Simulation summary

NTi (P-6m2, hexagonal), on the lattice of MoN
functional: MS2
computed electronic band gap: 0.0 eV
experimental value: unstrained NTi (phase not stated): band gap = 0 eV (metallic, no gap)